DFT results

[PBEsol] YCo₂P₂ (P3̄m1): density of states within about 0.4 eV of the Fermi energy = 0.661 states/eV per atom
[vdW-DF3-opt2] Y8Sn5Bi (I-4), neutral H interstitial, 28-atom cell: density of states within about 0.4 eV of the Fermi energy = 0.599 states/eV per atom
[HSE06+D3(BJ)] Te₃As₄ (R3̄m), P_As (3-fold site), 1-in-16 replacement (remark: doubtful): density of states within about 0.4 eV of the Fermi energy = 0.191 states/eV per atom
[HSE06] V6SnGe (Pm-3): density of states within about 0.4 eV of the Fermi energy = 0.891 states/eV per atom
[MS0] Ag₅Cu₄ (R3), Cd_Ag (site 1 of 3), 1-in-20 replacement: density of states within about 0.4 eV of the Fermi energy = 0.281 states/eV per atom
[HSE06] Ag₄Zn₂Ga₅ (C2/m): density of states within about 0.4 eV of the Fermi energy = 0.268 states/eV per atom
[rev-vdW-DF2] TaV₂W₂Si₁₀ (I4/mmm), Ge_Si (next to 5 Si, 4 V and 1 W), 5% Ge doping: density of states within about 0.4 eV of the Fermi energy = 0.290 states/eV per atom
[BEEF-vdW] La₆CoZn₂ (P6̄2m), Au_Zn, 1-in-6 replacement: density of states within about 0.4 eV of the Fermi energy = 1.303 states/eV per atom
[PBEsol] MgPt₃ (Cmmm), Cd_Mg, 1-in-8 replacement: density of states within about 0.4 eV of the Fermi energy = 0.661 states/eV per atom
[r²SCAN] Ta16V2N9 (Cm), far pair: density of states within about 0.4 eV of the Fermi energy = 0.392 states/eV per atom, pair interaction energy (negative = attractive) = -0.044 eV
[PBEsol] MgRu₆As₄ (P6̄m2), neutral Mg_As (6-fold site), periodic cell with 33 atoms: density of states within about 0.4 eV of the Fermi energy = 0.784 states/eV per atom
[optB88-vdW] 1T-VS₂, In_V, 1-in-9 replacement: density of states within about 0.4 eV of the Fermi energy = 0.655 states/eV per atom, spin polarisation in the vicinity of the Fermi level = 24.63 %, cell spin magnetic moment = 5.922 Bohr magnetons, largest on-site spin moment = 0.997 Bohr magnetons
[r²SCAN] Ge₆Si₅C (Pmm2): density of states within about 0.4 eV of the Fermi energy = 0.063 states/eV per atom
[HISS] HfPd₉Sn₂ (P4/mmm): density of states within about 0.4 eV of the Fermi energy = 0.166 states/eV per atom
[r²SCAN] gamma-Ti₃O₅, Si_Ti (site 1 of 2), 1-in-12 replacement: density of states within about 0.4 eV of the Fermi energy = 0.583 states/eV per atom
[r²SCAN] hexagonal Ti₅Si₃, Nb_Ti (8-fold site), 1-in-20 replacement: density of states within about 0.4 eV of the Fermi energy = 0.635 states/eV per atom
[HSE06] MgIrNiGa (F4̄3m), Ca_Mg, 25% Ca doping: density of states within about 0.4 eV of the Fermi energy = 0.310 states/eV per atom
[r²SCAN] Sr₂Pt₄AlSi₃ (P4̄m2), neutral V_Pt (site 1 of 3), periodic cell with 30 atoms: density of states within about 0.4 eV of the Fermi energy = 0.474 states/eV per atom
[r2SCAN+rVV10] ZrPtSe₂Te₂ (P3m1): density of states within about 0.4 eV of the Fermi energy = 0.301 states/eV per atom
[HSE06] RuSnSe (P2₁/c): density of states within about 0.4 eV of the Fermi energy = 0.561 states/eV per atom
[rev-vdW-DF2] Ba6Ga5N (R-3c), neutral O interstitial, 24-atom cell (remark: doubtful: the average over energy may be far from the value at the Fermi level itself, and can even change the other way): density of states within about 0.4 eV of the Fermi energy = 0.383 states/eV per atom
[vdW-DF] Zr2WMoS8 (Pm), neutral S vacancy (site 6 of 8), 24-atom cell: density of states within about 0.4 eV of the Fermi energy = 0.485 states/eV per atom
[HSE06] TaW₃S₅Te₃ (Pm), Se_S (site 2 of 5), 1-in-10 replacement: density of states within about 0.4 eV of the Fermi energy = 0.254 states/eV per atom
[BLYP] Ti₄VO₈ (C2/m): density of states within about 0.4 eV of the Fermi energy = 0.461 states/eV per atom, spin polarisation in the vicinity of the Fermi level = 24.87 %, largest on-site spin moment = 1.460 Bohr magnetons